Compound, Space group, Method, Result, measured
intermetallic VCrIr2, P4/mmm, DFT (r2SCAN), largest spin magnetic moment in an atom-centered sphere 2.55 μ_B, -
molybdenum iron boride (MoFeB), Pnma, DFT (r2SCAN), largest spin magnetic moment in an atom-centered sphere 2.15 μ_B; energy of the lowest competing magnetic order relative to the lowest altermagnetic order -1.3 meV per magnetic atom, -
intermetallic ScZrFe, C2/m, DFT (r2SCAN), largest spin magnetic moment in an atom-centered sphere 2.20 μ_B, -
intermetallic VNiPt2, I4/mmm, DFT (r2SCAN), largest spin magnetic moment in an atom-centered sphere 1.04 μ_B, -
Mn3FeCr2(PO4)6, P1, r2SCAN+U, largest spin magnetic moment in an atom-centered sphere 3.94 μ_B, -
FeBO3, P21/c, r2SCAN+U, largest spin magnetic moment in an atom-centered sphere 3.86 μ_B; energy of the lowest competing magnetic order relative to the lowest altermagnetic order -1.5 meV per magnetic atom, "FeBO3 (R-3c): ordered moment = 4.7 μB (for Fe, 77 K)"
intermetallic Hf6CoIr5, P2/m, DFT (r2SCAN), largest spin magnetic moment in an atom-centered sphere 1.64 μ_B, -
magnesium nickel tin oxide (MgNiSnO4), Imma, r2SCAN+U, largest spin magnetic moment in an atom-centered sphere 1.70 μ_B; energy of the lowest competing magnetic order relative to the lowest altermagnetic order -9.5 meV per magnetic atom, -
Mn-cordierite (Mn2Al4Si5O18), -, r2SCAN+U, largest spin magnetic moment in an atom-centered sphere 4.31 μ_B; energy of the lowest competing magnetic order relative to the lowest altermagnetic order -0.1 meV per magnetic atom, -
MgFe4(PO4)4, P1, r2SCAN+U, largest spin magnetic moment in an atom-centered sphere 3.85 μ_B, -
copper palladium oxide (CuPdO2), Pmmm, r2SCAN+U, largest spin magnetic moment in an atom-centered sphere 0.57 μ_B, -
Sr2Cu(BO3)2, C2/m, r2SCAN+U, largest spin magnetic moment in an atom-centered sphere 0.68 μ_B, -